Simulation summary

triclinic Cu2HgBr2ClI in #1 by LDA (remark: doubtful: it includes the strain energy of another functional's geometry) → energy of mixing from Cu2HgBr3I and Cu2HgCl3I in the P1 structure 0.286 meV/atom